* hydroxylated α-Al2O3(0001), with 15.3 bridging OH per nm², C atom (in C9H24N3Zr; bonded to 3 H and N; one of 3 alike) of the adsorbed product of the step O-H* + Zr(NEtMe)4 → O-Zr(NEtMe)3* + HNEtMe, coverage 0.73 per nm²: PBEsol ΔSCF on r²SCAN+rVV10 geometries (remark: its lab check passed, but had no case like this; the product may have lower forms) core-level C 1s binding energy (from the vacuum level of the adsorbate-free surface, calibrated to one measured line) 289.33 eV
* α-cristobalite SiO2(101) slab with single (Q3) silanols at a coverage of 4.9 nm⁻², C atom (in C8H24N4O3Ta; bonded to 2 H, N and O) of the adsorbed product of the step O-Ta(NMe2)4* + O3 → O-Ta(NMe2)3(NMeCH2-OOOH)* (earlier: Ta(NMe2)5 binds at O-H and loses NMe2 as HNMe2), coverage = 0.61/nm2: r²SCAN ΔSCF on r²SCAN+rVV10 geometries (remark: its lab check passed, but had no case like this; the product may have lower forms) core-level C 1s binding energy (from the vacuum level of the adsorbate-free surface, calibrated to one measured line) 292.25 eV